First-principles data

## Ge1 Si7 (space group R3), Si-site As (site 1 of 3), under -1.5% of biaxial strain in the (0001) plane ({111} on the underlying cubic axes), 1 in 28
rSCAN results
density of states within about 0.4 eV of the Fermi level: 0.159 states/eV per atom

## Sb2 Se2 Te1 (space group R-3m), Te-site As, 1 in 7
PBE+D3(BJ) results
calculated gap between filled and empty levels: 0.000 eV

## rutile molybdenum dioxide, (001) facet, 6.7 Å film
r²SCAN+rVV10 results
calculated band gap: 0.00 eV

## K1 S2 Sb1 (space group C2/c), (001) facet, 11.7 Å film
PBEsol results
ionization energy: 4.72 eV

## Hf2 Si8 Ta1 Zr1 (space group C222)
PBE results
remark: doubtful
energy of mixing from HfZrSi4 and HfTaSi4 in the F222 structure: -1.977 meV/atom

## monoclinic magnesium tungstate, (010) facet, 11.5 Å film
PBEsol results
ionization energy: 7.17 eV

## Ga4 S1 Se3, 2D sheet
PBE results
energy of mixing from GaSe and GaS as such sheets: 4.366 meV/atom

## hcp iron (space group P6_3/mmc), (0001) facet, 7.7 Å film
LDA results
remark: doubtful
density of states within about 0.2 eV of the Fermi level: 1.633 states/eV per atom

## Hf2Ta3C5 (space group C2/m), neutral Hf vacancy, 30-atom cell, from the pure elements
PBE results
remark: doubtful: it includes the strain energy of another functional's geometry
formation energy: 5.73 eV

## zinc-blende InP (space group F-43m), neutral In vacancy, 32-atom cell
r²SCAN+D4 results
remark: doubtful: the moment doesn't fit the electron count, so bands are partly filled on this k-mesh
net spin moment of the cell: 1.889 μB
largest spin moment on one atom: 0.236 μB

## In2 Ni1 (space group I4/mcm), (101) facet, 6.3 Å film
r2SCAN results
work function: 4.32 eV

## Hf2Zr3TaN6 (space group P3m1), Nb substituting for Hf (site 2 of 2), 25% Nb
r2SCAN results
lattice constant a: 3.109 Å
lattice constant c: 16.53 Å
mean distance from the doped site to its 6 nearest neighbours: 2.233 Å
change in volume per atom: -0.654 %

## Al1 Ga1 P2 (space group P3m1), (11-20) facet, 5.8 Å film
PBEsol results
mean distance to the nearest neighbour: 2.327 Å
distance between the film's outermost nuclei: 4.217 Å
shortest distance between two atoms: 2.296 Å

## Co2 Fe1 O4 (space group Imma), Co-site Mn (4-fold site), 25% Mn
r2SCAN results
lattice constant a: 5.825 Å
lattice constant b: 5.916 Å
lattice constant c: 8.301 Å
mean distance from the doped site to its 4 nearest neighbours: 1.998 Å
change in volume per atom: 2.191 %

## Ge7 Sn3 (space group Imm2)
PET-OMat-S (machine-learned potential) results
volume: 27.5 Å³ per atom

## hexagonal close-packed zirconium, (0001) facet, 10.2 Å film
RPBE results
density of states within about 0.2 eV of the Fermi level: 1.597 states/eV per atom

## cubic lutetium dihydride, neutral interstitial Lu, 24-atom cell, Lu-rich
PBEsol results
formation energy: 6.54 eV

## trigonal tellurium (space group P3_121), (0001) facet, 7.9 Å film
HSE06 results
work function: 5.15 eV
observed: Te (P3121): work function = 4.7 eV (polycrystal, preferred literature value)

## 3R-tungsten disulfide, 2D sheet, 4 layers
PBE0@PBE results
remark: doubtful
electron affinity: 3.30 eV

## CoNiGeSi3 (space group R3m)
AM05 results
density of states within about 0.4 eV of the Fermi level: 0.247 states/eV per atom

## In2PAs (space group I-42d), (110) surface, 6.3 Å film
HSE06@PBE results
calculated band gap: 1.00 eV

## EuFe2As2 (europium iron arsenide) (space group I4/mmm), (101) facet, 3.7 Å film
PBEsol results
density of states within about 0.2 eV of the Fermi level: 2.126 states/eV per atom
spin polarisation near the Fermi level: 36.39 %
largest spin moment on one atom: 6.637 μB

## O25 P6 Si5 (space group R-3), neutral Si-site vacancy (site 3 of 3), 36-atom cell, from the pure elements
RPBE results
formation energy: 13.33 eV

## KAlF4 (space group P4/mbm), neutral F interstitial, 24-atom cell, from the pure elements
r2SCAN results
remark: doubtful: it includes the strain energy of another functional's geometry
formation energy: 0.98 eV

## LiFeAs (lithium iron arsenide) (space group P4/nmm)
r2SCAN results
density of states within about 0.4 eV of the Fermi level: 0.555 states/eV per atom
spin polarisation near the Fermi level: 5.20 %
largest spin moment on one atom: 2.152 μB

## Co1 Ta1 W2 (space group F-43m), neutral Ta-site vacancy, 32-atom cell
PBEsol results
remark: not the ground state
density of states within about 0.4 eV of the Fermi level: 0.860 states/eV per atom
spin polarisation near the Fermi level: 3.35 %
net spin moment of the cell: 9.484 μB
largest spin moment on one atom: 1.250 μB

## Ga2 La1 (space group P6/mmm), (11-20) facet, 10.7 Å film
PBE results
work function: 3.58 eV

## AgSbTeSe (space group I-4m2)
LDA results
density of states within about 0.4 eV of the Fermi level: 0.403 states/eV per atom

## Al1 As1 In1 P1 (space group R3m), As-site Se, 1 in 7
LDA results
substitution energy: 0.36 eV

## B1 Cs1 Se3 (space group P2_1/c), (001) facet, 12.2 Å film
PBE+D3(BJ) results
remark: doubtful: it includes the strain energy of another functional's geometry
surface energy: 0.42 J/m²

## Mo1 N2 W1 (space group Pnnm), (100) facet, 7.4 Å film
PBE results
surface energy: 1.93 J/m²

## Ge5 Si2 Sn1 (space group P3m1)
SCAN results
density of states within about 0.4 eV of the Fermi level: 0.078 states/eV per atom